First-principles data

* Rb3SmSb2 in Ibam: DFT (PBEsol) f-electron excitation energy to the unoccupied bands in the Hubbard-I approximation 6.0 eV